DFT results

clean β2(2×4) reconstruction of GaAs(001), neutral Si atom on Ga's site, 2.55 nm² simulation cell
functional: RPBE//r2SCAN+rVV10
remark: r2SCAN+rVV10 missed its lab check; includes a rearrangement of the surface; the reference has a trapped carrier, so it depends on that one's depth
segregation energy to the 4th atomic layer from the 6th (negative = energetically favored): -0.19 eV

clean GaN(10-10) under +3.0% biaxial strain, neutral O atom on N's site, 1.40 nm² simulation cell
functional: HSE06-D3(BJ)//r2SCAN+rVV10
remark: r2SCAN+rVV10 missed its lab check; includes a rearrangement of the surface; its electronic state is in doubt; may include the trapping of the dopant's carrier
segregation energy to the 4th atomic layer from the 6th (negative = energetically favored): -0.12 eV